Simulation summary

Within OFR2, 2×2×2 charge-density-wave TiSe$_2$ is found to have a density of states within about 0.4 eV of the Fermi level of 0.319 states/eV per atom.

PtPdCu$_6$ (P4/mmm) was studied in HSE06, where its density of states within about 0.4 eV of the Fermi level equals 0.242 states/eV per atom.

The (010) face of Mg$_2$CdS$_2$Se (Cmc2$_1$) (10.7 Å thick) was studied in r²SCAN, where its calculated smallest direct gap equals 2.915 eV.

Within WC, the (010) surface of SnBiSe3 (P21/m) (4.0 Å film) is found to have an electron affinity of 4.3 eV.

Within HISS+SOC, the (10$\bar{1}$0) face of In$_2$Ga$_4$As$_3$Sb$_3$ (P31m) (12.7 Å thick) is found to have an ionization potential of 5.1 eV.

Within HSE06, a slab model of the (100) surface of ZrAu$_2$Al$_2$ (t ≈ 8 Å, outermost Al atoms replaced with In) is found to have a calculated band gap of 0.0 eV.

Zn substituting for Ag in RbAg2PS2Se2 (C2) (1 in 8) was studied in TPSSh, where its calculated widest gap near the Fermi level equals 0.906 eV, its calculated gap between filled and empty levels equals 0.906 eV, its net spin moment of the cell equals 1 μB and its largest spin moment on one atom equals 0.251 μB.

The (100) face of Ni$_7$As$_2$Te (I4/mmm) (7.6 Å thick) was studied in LDA, where its density of states within about 0.2 eV of the Fermi level equals 0.799 states/eV per atom.

Within PBEsol, Zr substituting for Nb (next to 2 Al, 6 Mo and 6 Nb) in Nb6Mo5Al (C2/m) (1 in 12) is found to have a density of states within about 0.4 eV of the Fermi level of 0.672 states/eV per atom.

Within HSE06, the (10$\bar{1}$0) face of Sc$_3$AgIn$_2$ (P$\bar{3}$m1) (4.3 Å thick) is found to have a density of states within about 0.2 eV of the Fermi level of 0.789 states/eV per atom.

UGeO4 (I41/a) was studied in PBEsol, where its energy of formation equals -2.4 eV per atom.

Within HSE12s, HfFe$_2$Ni$_3$ (Imm2) (remark: doubtful: the cell isn't fully relaxed) is found to have a density of states within about 0.4 eV of the Fermi level of 0.304 states/eV per atom, a spin polarisation near the Fermi level of 8.78 %, a largest spin moment on one atom of 3.326 μB and an energy of mixing from HfFe5 and HfNi5 in the F-43m structure of -82.57 meV/atom.

The (001) face of AgFeO$_2$ (C2/c) (7.4 Å thick) was studied in PBEsol, where its net moment equals 0.6 μB per atom.

Within PBEsol, a neutral La-on-Ir antisite in LaCoIrGe2 (I-4m2) (25-atom cell, from the pure elements) is found to have a defect formation energy of 3.1 eV.

Within r²SCAN+SOC, the (10$\bar{1}$0) face of Zr$_3$Ti$_3$Ge$_2$Si (P$\bar{6}$2m) (12.1 Å thick) is found to have a work function of 3.5 eV.

Pd$_6$NiCu (C2/m) was studied in r²SCAN, where its density of states within about 0.4 eV of the Fermi level equals 1.052 states/eV per atom, its spin polarisation near the Fermi level equals -32.55 % and its largest spin moment on one atom equals 1.203 μB.

The (001) surface of GeSiO4 (P-421m) (16.7 Å film) was studied in LDA (remark: doubtful: it includes the strain energy of another functional's geometry), where its surface energy equals 3.0 J/m².

Within PET-OMat-S (machine-learned potential), Y$_6$CoBiSb (P$\bar{6}$) is found to have an energy of formation of -0.5 eV per atom.

Within r²SCAN, a neutral La interstitial in LaAgOSe (P4/nmm) (32-atom cell, from the pure elements) is found to have a defect formation energy of 3.2 eV.

Within r²SCAN+rVV10, the (11-20) surface of Ga2NAs (R3m) (5.4 Å film) is found to have an electron affinity of 4.6 eV.

The (100) face of BaSrAu$_4$ (Immm) (9.5 Å thick) was studied in HSE06, where its calculated band gap equals 0.0 eV.

The (10$\bar{1}$0) face of CmCl$_3$ (P6$_3$/m) (19.1 Å thick) was studied in HSE12, where its ionization potential equals 8.8 eV.

HgCd$_2$SSe$_2$ (P1) was studied in r²SCAN, where its calculated band gap equals 0.5 eV.

VW$_3$Cr$_4$ (P4/mmm) was studied in r²SCAN+rVV10, where its energy of formation equals 0.1 eV per atom.

Within PET-MAD-S 1.6+D3(BJ) (machine-learned potential), K$_2$SBr$_6$ (Fm$\bar{3}$m) is found to have a Poisson's ratio (Hill average) of 0.292, a longitudinal speed of sound in a polycrystal of 2.870 km/s, a transverse speed of sound in a polycrystal of 1.557 km/s and an elastic Debye temperature of 167.4 K.

Within HISS, Rb$_2$MgZn$_2$Se$_4$ (C2/m) is found to have a calculated band gap of 3.3 eV.

Within HSE06, v$_{\mathrm{W}}^{0}$ in WMo$_7$ (R$\bar{3}$m) (32-atom host supercell, Mo-rich regime) (remark: doubtful: it includes the strain energy of another functional's geometry) is found to have a defect formation energy of 3.9 eV.

Zr$_5$Ti$_3$Cd$_4$Au$_4$ (Pm) was studied in PBEsol, where its density of states within about 0.4 eV of the Fermi level equals 0.721 states/eV per atom and its energy of mixing from Ti2CdAu and Zr2CdAu in the P21/m structure equals 8.520 meV/atom.

Te$_{\mathrm{P}}$ in SrAuP (Pmmm) (25% Te-doped) was studied in MS-PBEl, where its density of states within about 0.4 eV of the Fermi level equals 0.291 states/eV per atom.

Within HSE12s, the (100) face of Na$_2$CrO$_4$ (I$\bar{4}$2m) (8.3 Å thick) is found to have an electron affinity of 3.7 eV.

Al$_{\mathrm{Ga}}^{0}$ (site 4 of 4) in Ga$_2$Al$_2$N$_3$As (Cm) (relative to the pure elements, supercell of 32 atoms) was studied in PBEsol (remark: doubtful: it relaxed to a cell whose proportions differ from the given one's by over 8%), where its defect formation energy equals -1.0 eV.

Within r²SCAN, the (100) surface of HfO2 (Pmn21) (5.1 Å film) is found to have an ionization potential of 5.3 eV.